InGaZnO4 in a low-density amorphous state at 5.53 g/cm³, O atom (bonded to 1 In, 2 Ga and 1 Zn; 3.34 Å from the defect) at interstitial H (charge +1; as a hydroxyl; nearest metals Ga at 2.3 Å, Zn at 2.6 Å, Zn at 2.7 Å, Ga at 2.9 Å and In at 3.1 Å) | LAK on r2SCAN geometries (remark: such values missed their lab check; a learned potential made the glass) | quadrupole coupling C_Q of ¹⁷O: 2.77 MHz
AlN, N interstitial (N_i), charge 0, spin 1/2, about Cs symmetry, nucleus: Al with 4 N at 1.84 to 1.88 Å, 2.56 Å from the atom with the most spin, mean of 2 alike | DD-PBE0 on HSE06 geometries (remark: the isotropic part lacks core polarization) | isotropic ²⁷Al hyperfine coupling a: 59.8 MHz | axial ²⁷Al hyperfine coupling b (A∥ = a + 2b): 7.39 MHz